Calculations on BeHF (space group P-4) with HSE06 yield a calculated VBM–CBM gap of 7.41 eV.
Calculations on Ni3Bi (space group I4/mmm) with r2SCAN yield a volumetric mass density of 9.77 g/cm3, a decomposition energy ΔEd (compound minus competing phases) of 67 meV/atom, an atomisation energy per atom of 3.99 eV per atom and a N(EF) of 0.91 per eV per atom.
With r2SCANh, we obtain for CsAuCd (space group Imm2) a V/N of 33.0 Å3/atom.
Calculations on Mn4Ni4PtZn (space group R-3m) with r2SCAN yield a ΔHf of -0.34 eV per atom.
Calculations on Au3Zn (space group Pm-3m) with r2SCAN yield a volumetric mass density of 16.36 g/cm3, a decomposition energy ΔEd (compound minus competing phases) of 25 meV/atom, an atomisation energy per atom of 3.06 eV per atom and a N(EF) of 0.30 per eV per atom.
Calculations on TcMn6Ir6 (space group P4/m) with r2SCAN yield a largest atom-resolved magnetic moment of 3.48 μ_B, a spontaneous magnetization of 0.00 T, an abs(P(EF)) of 0.0 % and a ferromagnetic stabilization energy relative to the lowest competing magnetic order of -190 meV per magnetic atom.
Calculations on MnV3O6 (space group P1) with r2SCAN+U yield a V/N of 10.3 Å3/atom.
Calculations on SrTc2P2 (space group I4/mmm) with PBE yield a ΔHf of -0.75 eV per atom.